DFT results

clean silicon (111) surface with its 2×2 adatom–rest-atom reconstruction, Al atom (in C2H6Al; bonded to 2 C, and to 2 Si of the surface) of reacted AlMe3 (split into C2H6Al (on Si) and CH3 (on Si)), coverage 0.65 per nm² | HSE06 ΔSCF on r2SCAN+rVV10 geometries (remark: its lab check passed, but had no case like this; the real surface's full reconstruction is left out; its calibration, in a metal, may not carry over; other products may be lower) | Al 2p3/2 core ionization energy (relative to the vacuum level of the surface with no adsorbate, calibrated using one experimental peak): 76.80 eV
AlN (0001) face with adsorbed fluorine (F/top-layer Al atomic ratio = 0.75), surface Al atom (bonded to F and 3 N; 1.7 Å below the adsorbate-free surface's top heavy atom) beside intact adsorbed EtSH, coverage 1.00 per nm² | r2SCAN ΔSCF on r2SCAN+rVV10 geometries (remark: its lab check passed, but had no case like this; the slab has an unscreened polarization field; the slab's own field lowers the top's lines by roughly 0.55 eV against the substrate's; its calibration, in a metal, may not carry over; a bond of the surface opens) | Al 2p3/2 core ionization energy (relative to the vacuum level of the surface with no adsorbate, calibrated using one experimental peak): 79.63 eV
amorphous Al2O3 surface at a coverage of 7.2 F atoms per nm², surface Al atom (bonded to F and 3 O; 1.5 Å below the adsorbate-free surface's top heavy atom) beside reacted SiHCl3 (split into Cl2HSi (on O) and Cl (on Al)), coverage 0.90 per nm² | HSE06 ΔSCF on r2SCAN+rVV10 geometries (remark: its lab check passed, but had no case like this; one small patch, and a learned potential made the glass; the surface is metastable, as it has a lower form; its calibration, in a metal, may not carry over; other products may be lower) | Al 2p3/2 core ionization energy (relative to the vacuum level of the surface with no adsorbate, calibrated using one experimental peak): 81.02 eV
bare Mo(110) surface, Al atom (bonded to C, and to 3 Mo of the surface) of intact adsorbed AlHMe2, coverage 0.89 per nm² | r2SCAN ΔSCF on r2SCAN+rVV10 geometries (remark: its lab check passed, but had no case like this; partly dissociated, with a bond stretched by over 18%; its calibration, in a metal, may not carry over; at best metastable, as a reacted form is lower) | Al 2p3/2 core-level binding energy relative to EF (calibrated against one experimental peak): 72.58 eV
dimerized (100) surface of Si0.5Ge0.5 with (2×1) periodicity and one hydrogen atom adsorbed on each dimer atom, Al atom (in AlCl2; bonded to 2 Cl, and to Si of the surface) of the adsorbed product of the step Si-H* + AlCl3 → Si-AlCl2* + HCl, coverage 0.82 per nm² | r2SCAN ΔSCF on r2SCAN+rVV10 geometries (remark: its lab check passed, but had no case like this; one random arrangement of the alloy; its calibration, in a metal, may not carry over; the product may have lower forms) | Al 2p3/2 core ionization energy (relative to the vacuum level of the surface with no adsorbate, calibrated using one experimental peak): 79.29 eV
bare Ir(111), Al atom (bonded to H and 2 C) of intact adsorbed AlHMe2, coverage 0.98 per nm² | PBEsol ΔSCF on r2SCAN+rVV10 geometries (remark: its lab check passed, but had no case like this; its calibration, in a metal, may not carry over; at best metastable, as a reacted form is lower; a charge-transfer final state, so the main line may lie higher) | Al 2p3/2 core-level binding energy relative to EF (calibrated against one experimental peak): 73.16 eV
(101) surface of α-cristobalite SiO2 with NH2 at a coverage of 4.9 nm⁻², Al atom (in C4H10AlO; bonded to O and C, and to 2 N of the surface) of the adsorbed product of the step N-H* + AlMe2(OiPr) → N-AlMe(OiPr)* + CH4, coverage 0.61 per nm² | r2SCAN ΔSCF on r2SCAN+rVV10 geometries (remark: its lab check passed, but had no case like this; one of several forms of this termination; the surface is metastable, as it has a lower form; its calibration, in a metal, may not carry over; the product may have lower forms) | Al 2p3/2 core ionization energy (relative to the vacuum level of the surface with no adsorbate, calibrated using one experimental peak): 77.59 eV
bare Cu(111) surface, Al atom (in AlCl2; bonded to 2 Cl, and to 3 Cu of the surface) of the adsorbed product of the step AlCl3 → AlCl2* + Cl*, coverage 1.14 per nm² | r2SCAN ΔSCF on r2SCAN+rVV10 geometries (remark: its lab check passed, but had no case like this; its calibration, in a metal, may not carry over; the product may have lower forms) | Al 2p3/2 core-level binding energy relative to EF (calibrated against one experimental peak): 73.56 eV
amorphous Si2N2O slab with 1.7 NH2/nm², 3.4 OH/nm² and 3.4 NH/nm² on its surface, Al atom (bonded to 3 Cl, and to O of the surface) of intact adsorbed AlCl3, coverage 0.85 per nm² | HSE06 ΔSCF on r2SCAN+rVV10 geometries (remark: its lab check passed, but had no case like this; one small patch, and a learned potential made the glass; the surface is metastable, as it has a lower form; its calibration, in a metal, may not carry over; a bond of the surface opens) | Al 2p3/2 core ionization energy (relative to the vacuum level of the surface with no adsorbate, calibrated using one experimental peak): 78.97 eV
hydroxylated wurtzite ZnO(0001) (5.6 bridging OH/nm²), Al atom (in C4H10Al; bonded to 2 C, and to 2 O of the surface) of reacted AlEt3 (split into C4H10Al (on O) and C2H5 (on Zn)), coverage 0.92 per nm² | r2SCAN ΔSCF on r2SCAN+rVV10 geometries (remark: its lab check passed, but had no case like this; the slab has an unscreened polarization field; the slab's own field lowers the top's lines by roughly 0.2 eV against the substrate's; its calibration, in a metal, may not carry over; other products may be lower) | Al 2p3/2 core ionization energy (relative to the vacuum level of the surface with no adsorbate, calibrated using one experimental peak): 76.40 eV
bare Al(111) surface, surface Al atom (bonded to 9 Al, and to N of the adsorbate; 0.2 Å above the adsorbate-free surface's top heavy atom; one of 2 alike) beside the adsorbed product of the step N2H4 → NH2* + NH2* (N2H4 dissociates at its N-N bond), coverage 0.91 per nm² | RPBE ΔSCF on r2SCAN+rVV10 geometries (remark: its lab check passed, but had no case like this; the product may have lower forms) | Al 2p3/2 core-level binding energy relative to EF (calibrated against one experimental peak): 73.06 eV | ΔEB(Al 2p3/2) relative to the substrate line: 0.42 eV
clean NiAl(110), surface Al atom (bonded to 6 Ni and 4 Al, and to Cl and W of the adsorbate; 0.1 Å above the adsorbate-free surface's top heavy atom) beside intact adsorbed WCl6, coverage 1.08 per nm² | RPBE ΔSCF on r2SCAN+rVV10 geometries (remark: its lab check passed, but had no case like this; partly dissociated, with a bond stretched by over 18%; may be in another magnetic state; its calibration, in a metal, may not carry over; at best metastable, as a reacted form is lower) | Al 2p3/2 core-level binding energy relative to EF (calibrated against one experimental peak): 72.85 eV
fluorinated m-HfO2(-111) slab with 18.3 F atoms per nm² of surface, Al atom (bonded to 2 C and Cl, and to F of the surface) of intact adsorbed AlMe2Cl, coverage 0.76 per nm² | PBEsol ΔSCF on r2SCAN+rVV10 geometries (remark: its lab check passed, but had no case like this; the surface is metastable, as it has a lower form; its calibration, in a metal, may not carry over; a bond of the surface opens) | Al 2p3/2 core ionization energy (relative to the vacuum level of the surface with no adsorbate, calibrated using one experimental peak): 79.56 eV
bare (0001)-oriented β-Si3N4 surface, Al atom (bonded to 3 N of the surface) of reacted AlMe2(OiPr) (split into Al (on N), 2 × CH3 (on Si) and C3H7O (on Si)), coverage 0.67 per nm² | PBEsol ΔSCF on r2SCAN+rVV10 geometries (remark: its lab check passed, but had no case like this; the surface is metastable, as it has a lower form; its calibration, in a metal, may not carry over; other products may be lower) | Al 2p3/2 core ionization energy (relative to the vacuum level of the surface with no adsorbate, calibrated using one experimental peak): 80.21 eV
clean RuAl(110), surface Al atom (bonded to 6 Ru and 3 Al, and to C of the adsorbate; 0.1 Å below the adsorbate-free surface's top heavy atom) beside intact adsorbed phenol, coverage 1.00 per nm² | PBEsol ΔSCF on r2SCAN+rVV10 geometries (remark: its lab check passed, but had no case like this; its calibration, in a metal, may not carry over) | Al 2p3/2 core-level binding energy relative to EF (calibrated against one experimental peak): 72.13 eV
Ge(100)-(2×1), with one H on each dimer atom, Al atom (in C4H10AlO; bonded to O and C, and to Ge of the surface) of the adsorbed product of the step Ge-H* + AlMe2(OiPr) → Ge-AlMe(OiPr)* + CH4, coverage 0.78 per nm² | PBEsol ΔSCF on r2SCAN+rVV10 geometries (remark: its lab check passed, but had no case like this; its calibration, in a metal, may not carry over; the product may have lower forms) | Al 2p3/2 core ionization energy (relative to the vacuum level of the surface with no adsorbate, calibrated using one experimental peak): 78.04 eV
bare (010)-oriented β-Ga2O3 surface, Al atom (in C4H10Al; bonded to 2 C, and to 2 O of the surface) of reacted AlEt3 (split into C4H10Al (on Ga and O) and C2H5 (on Ga)), coverage 0.73 per nm² | PBEsol ΔSCF on r2SCAN+rVV10 geometries (remark: its lab check passed, but had no case like this; the surface is metastable, as it has a lower form; its calibration, in a metal, may not carry over; other products may be lower) | Al 2p3/2 core ionization energy (relative to the vacuum level of the surface with no adsorbate, calibrated using one experimental peak): 79.75 eV
clean Cu2O(111), Al atom (in C4H10Al; bonded to 2 C, and to 2 O of the surface) of reacted AlEt3 (split into C4H10Al (on Cu and O) and C2H5O (with O from the slab, with no bond to the surface)), coverage 0.81 per nm² | HSE06 ΔSCF on r2SCAN+rVV10 geometries (remark: its lab check passed, but had no case like this; another termination may be more stable; the surface is metastable, as it has a lower form; its calibration, in a metal, may not carry over; other products may be lower) | Al 2p3/2 core ionization energy (relative to the vacuum level of the surface with no adsorbate, calibrated using one experimental peak): 78.35 eV
OH-terminated amorphous InGaZnO4 (6.9 OH nm⁻²), Al atom (in C2H6AlO; bonded to O and C, and to 2 O of the surface) of the adsorbed product of the step O-AlEt2* + H2O → O-AlEt(OH)* + C2H6 (earlier: AlEt3 monomer binds at O-H and loses Et as C2H6), coverage 0.86 per nm² | r2SCAN ΔSCF on r2SCAN+rVV10 geometries (remark: its lab check passed, but had no case like this; one small patch, and a learned potential made the glass; the surface is metastable, as it has a lower form; its calibration, in a metal, may not carry over; the product may have lower forms) | Al 2p3/2 core ionization energy (relative to the vacuum level of the surface with no adsorbate, calibrated using one experimental peak): 77.81 eV
fully oxygen-covered TiN(111), with the O adatoms extending the N sublattice and a third of them carrying H, Al atom (in C2H6Al; bonded to 2 C, and to 2 O of the surface) of the adsorbed product of the step O-H* + AlMe3 → O-AlMe2* + CH4, coverage 1.08 per nm² | PBEsol ΔSCF on r2SCAN+rVV10 geometries (remark: its lab check passed, but had no case like this; an idealized termination; its calibration, in a metal, may not carry over; the product may have lower forms) | Al 2p3/2 core-level binding energy relative to EF (calibrated against one experimental peak): 73.51 eV
OH-terminated amorphous Ta2O5 (4.7 OH nm⁻²), Al atom (in C2H5Al; bonded to C, and to 3 O of the surface) of the adsorbed product of the step O-H* + O-AlEt2* → (O)2AlEt* + C2H6 (earlier: AlEt3 monomer binds at O-H and loses Et as C2H6), coverage 0.79 per nm² | HSE06 ΔSCF on r2SCAN+rVV10 geometries (remark: its lab check passed, but had no case like this; one small patch, and a learned potential made the glass; the surface is metastable, as it has a lower form; its calibration, in a metal, may not carry over; the product may have lower forms) | Al 2p3/2 core ionization energy (relative to the vacuum level of the surface with no adsorbate, calibrated using one experimental peak): 78.39 eV